| formula | system | method | remark | result |
|---|---|---|---|---|
| initially clean Al(111) with 1.2 Cl atoms added per nm² | recoil ejection of AlCl from the surface, kick along the outward normal to the group fragment of 1 Al and 1 Cl as a whole, which has 6 Al-Al bonds to the surface and whose Al lies 2.18 Å below the highest atom, 0.83 nm² cell at 0 K, one trajectory after a recoil of 2.819 eV | r²SCAN molecular dynamics | - | largest displacement in the slab (as the fragment of 1 Al and 1 Cl comes clear) 0.23 Å |
| hydroxylated MgO(111), with 13.1 bridging OH per nm² | recoil ejection of OH from the surface, single trajectory, recoil energy 6.9 eV, whole OH group kicked along the outward surface normal, 3 O–Mg bonds to the surface, group's O atom 0.96 Å below the topmost atom, 0.91 nm² cell, 0 K | r²SCAN molecular dynamics | the fragment may still share charge with the slab where its flight was stopped | largest displacement in the slab (as the OH comes clear) 0.22 Å |